Computed values

BaZn2AlGe [I4mm] | r2SCAN | volume per atom: 22.0 Å3/atom
AuAg12Sn6 [R-3] | r2SCAN | lattice parameter along the a axis: 11.93 Å | unit cell dimension c: 9.356 Å
Ge3Te4 [R-3m], Pb_{Ge} (site 1 of 2), 1/12 substitution | PET-OMat-S (machine-learned potential) (remark: doubtful: it includes the strain energy of another functional's geometry) | ΔE_sub: -0.11 eV
Ba3SrNi2O8 [Amm2] | PET-OMat-S (machine-learned potential) | bulk elastic modulus: 84 GPa
famatinite Cu3SbS4, Mn_{Cu} (site 1 of 2), 1/12 substitution | PBEsol+DMFT | largest screened d-shell local moment in the paramagnetic phase: 4.300 μ_B | highest instantaneous on-site magnetic moment of the d electrons: 4.360 μ_B
rhombohedral Bi [R-3m], Co_{Bi}, 1/32 substitution | HSE06 (remark: doubtful: it includes the strain energy of another functional's geometry) | ΔE_sub: 2.60 eV
Ta2MoVS8 [Pmm2], Cl_{S} (next to 2 Ta and 1 V), 12.5% Cl substitution | rVV10 | D(E) averaged from about 0.4 eV below to about 0.4 eV above EF: 0.493 states/eV per atom | M_tot per cell: 0.000 μ_B | highest spin magnetic moment among all atomic sites: 0.000 μ_B
Y6FeIn2 [P-62m] | HISS | D(E) averaged from about 0.4 eV below to about 0.4 eV above EF: 0.535 states/eV per atom | spin polarization around the Fermi energy: 35.70 % | highest spin magnetic moment among all atomic sites: 2.693 μ_B
Pt6Ag5(100) slab [C2/m], d_slab = 14.7 Å | HSE06 (remark: doubtful: it includes the strain energy of another functional's geometry) | E_surf: 1.70 J/m2
SrLaTi2O6 [Pmn2_1], H_{O} (site 3 of 4), 1/24 substitution | r2SCAN | ΔE_sub: 5.46 eV
spinel CdIn2O4 [Fd-3m], Zn substituting for In, 1 in 16 | r²SCAN+D3(BJ) | theoretical largest energy gap near the Fermi level: 1.280 eV | theoretical ε(lowest unoccupied) − ε(highest occupied): 0.000 eV
β-SrCN2 [R-3m], (10-10) surface, 3.4 Å film | r²SCAN+SOC | theoretical lowest direct band-gap energy E_dir: 1.886 eV
Fe2Co4CGe2, thin (101)-oriented layer, film thickness ~12 Å, {111}-oriented with respect to the parent cubic axes, Pt in place of the outermost Co | PBEsol | magnetic moment per atom: 0.24 μ_B/atom
RbCl3(100) slab [P-1], d_slab = 5.5 Å | r2SCAN | E_surf: 0.07 J/m2
SrMgCu2Si2 [P-3m1], neutral Cu_{Si}, supercell size: 24 atoms, reference: pure elements | r2SCAN | ΔEf: 0.68 eV
CaRh2GaSi(100) slab [P4/nmm], d_slab = 6.2 Å | r2SCAN | average distance from each atom to its closest neighbor: 2.501 Å | slab thickness d between the centres of the outermost atoms: 4.329 Å | shortest interatomic distance: 2.311 Å
SrZn4O5 [C2/m] | r2SCAN | mean separation ⟨d⟩ between zinc and its 5 closest neighbors: 2.135 Å
HfZrSn [Pnma] | PBEsol (remark: without LO-TO splitting) | top zone-centre optical mode: 204 cm-1
Co2CrS4 [P-42m] | optPBE-vdW | volume per atom: 19.5 Å3/atom
Sc2AsS [R-3m], Mo substituting for Sc, 1 in 14 | r²SCAN+SOC | ΔE_sub: 4.02 eV
Mg2Y3Al [P-3m1], Cd substituting for Mg, 1 in 12 | optPBE-vdW (remark: doubtful: it includes the strain energy of another functional's geometry) | ΔE_sub: -0.52 eV
Au6Sn2BiSb3 [Amm2] | r2SCAN | volume per atom: 23.6 Å3/atom
LiInI4O12, two-dimensional (2D) nanosheet | HISS | E_vac − E_VBM: 8.37 eV
Bi4Ta2O11 [P-1], Ge substituting for Bi (site 3 of 4), 1 in 8 | PBEsol | M_tot per cell: 1 μ_B | highest spin magnetic moment among all atomic sites: 0.188 μ_B
BaGe2As2 [P4_2mc], Se_{As}, 1/16 substitution | r2SCAN | lattice parameter along the a axis: 7.868 Å | unit cell dimension c: 8.677 Å | ⟨d⟩ from the doped site to its 2 NNs: 2.506 Å | relative change in mean atomic volume: -0.137 %
WMoCr(100) slab [P4/nmm], d_slab = 9.1 Å | r2SCAN | average distance from each atom to its closest neighbor: 2.519 Å | slab thickness d between the centres of the outermost atoms: 7.536 Å | shortest interatomic distance: 2.357 Å
Ca2Pd4Ge3Si [P-4m2], neutral Si_{i}, supercell size: 30 atoms, reference: pure elements | BEEF-vdW (remark: doubtful: it includes the strain energy of another functional's geometry) | ΔEf: 1.83 eV
Mg4NiPtS8 [C2/m] | MACE-MPA-0 (machine-learned potential) | bulk elastic modulus: 57 GPa
Sn4Cd2Te3S3 [Amm2] | HISS | theoretical bandgap energy: 0.00 eV
HfTi3Ta4Cr4 [P2/m] | HSE06 | D(E) averaged from about 0.4 eV below to about 0.4 eV above EF: 0.624 states/eV per atom | enthalpy of mixing ΔH_mix from the Imma end members TiTaCr and HfTaCr: 8.320 meV per atom
Sn3Se4, Ga substituting for Sn (site 1 of 2) in a sheet, 1 in 12 | HSE06 (remark: doubtful: the cells may differ in a second way, such as a distortion that only some of them made, so their differences needn't come from the stated change) | work function Φ: 5.56 eV
Ca3PClI2 [P4/mmm] | PBEsol+D3(BJ) | θD from the mean sound velocity: 285.4 K